DFT results

- 2H-WSe2:Fe (P63/mmc, [Fe] = 6.7×10²⁰ cm⁻³, 4.17% of W sites), bulk layered crystal, periodic array of neutral dopants, at the undoped r2SCAN+rVV10 lattice, second-lowest competing form, site symmetry -6m2: r2SCAN+rVV10 (remark: not checked against measurements) energy relative to the preferred form with site symmetry -6m2 0.140 eV, average bond length around Fe 2.431 Å, distance of Fe from the ideal lattice position 0.00 Å, magnetic moment per dopant atom 2 μ_B